Computed values

[r2SCAN] ZrNi2P2 (I4/mmm): interband ε2 (0.5 eV) = 62, interband ε2 (0.75 eV) = 53, interband ε2 (1 eV) = 39, interband ε2 (1.25 eV) = 28, interband ε2 (1.5 eV) = 22, interband ε2 (2 eV) = 19
[r2SCAN] Li5Pd6Sn (Cmmm): interband ε2 (3 eV) = 8.0, interband ε2 (5 eV) = 3.9
[r2SCAN] La2IrAu3Ge4 (P4mm): interband ε2 (0.5 eV) = 66, interband ε2 (0.75 eV) = 42, interband ε2 (1 eV) = 21, interband ε2 (1.25 eV) = 18, interband ε2 (1.5 eV) = 19, interband ε2 (2 eV) = 14
[r2SCAN] Mg3Ni4As4 (Immm): interband ε2 (0.5 eV) = 27, interband ε2 (0.75 eV) = 24, interband ε2 (1 eV) = 18, interband ε2 (1.25 eV) = 17, interband ε2 (1.5 eV) = 19, interband ε2 (2 eV) = 14
[r2SCAN] LaCu4Si3 (P4/mmm): interband ε2 (0.5 eV) = 57, interband ε2 (0.75 eV) = 28, interband ε2 (1 eV) = 17, interband ε2 (1.25 eV) = 12, interband ε2 (1.5 eV) = 14, interband ε2 (2 eV) = 7.8
[r2SCAN] NaVSe2 (R-3m): interband ε2 (0.5 eV) = 6.4, interband ε2 (0.75 eV) = 3.7, interband ε2 (1 eV) = 3.8, interband ε2 (1.25 eV) = 3.5, interband ε2 (1.5 eV) = 1.3, interband ε2 (2 eV) = 4.0
[r2SCAN] SrCo2Si (P63/mmc): interband ε2 (3 eV) = 8.1, interband ε2 (5 eV) = 4.7
[r2SCAN] La2AgAl7 (P4mm): interband ε2 (0.5 eV) = 103, interband ε2 (0.75 eV) = 51, interband ε2 (1 eV) = 52, interband ε2 (1.25 eV) = 41, interband ε2 (1.5 eV) = 32, interband ε2 (2 eV) = 28
[r2SCAN] TaNiIrZn (F-43m): interband ε2 (3 eV) = 21, interband ε2 (5 eV) = 11
[r2SCAN] Ca2Ga7Al (P-4m2): interband ε2 (0.5 eV) = 37, interband ε2 (0.75 eV) = 17, interband ε2 (1 eV) = 16, interband ε2 (1.25 eV) = 17, interband ε2 (1.5 eV) = 22, interband ε2 (2 eV) = 34
[r2SCAN] Sc8CAs3Te4 (R-3m): interband ε2 (0.5 eV) = 4.9, interband ε2 (0.75 eV) = 3.6, interband ε2 (1 eV) = 3.9, interband ε2 (1.25 eV) = 5.7, interband ε2 (1.5 eV) = 8.6, interband ε2 (2 eV) = 9.0
[r2SCAN] Co3NiAlGe3 (R3): interband ε2 (3 eV) = 12, interband ε2 (5 eV) = 15
[r2SCAN] BaMgAl2Sn (Imm2): interband ε2 (3 eV) = 18, interband ε2 (5 eV) = 4.4
[r2SCAN] SmIrIn2 (Cmcm): interband ε2 (3 eV) = 17, interband ε2 (5 eV) = 8.4
[r2SCAN] TiTa5Mo6 (Immm): interband ε2 (0.5 eV) = 58, interband ε2 (0.75 eV) = 35, interband ε2 (1 eV) = 31, interband ε2 (1.25 eV) = 29, interband ε2 (1.5 eV) = 16, interband ε2 (2 eV) = 15
[r2SCAN] Sr2Ni3PdSn4 (P-4m2): interband ε2 (0.5 eV) = 87, interband ε2 (0.75 eV) = 52, interband ε2 (1 eV) = 29, interband ε2 (1.25 eV) = 20, interband ε2 (1.5 eV) = 16, interband ε2 (2 eV) = 9.5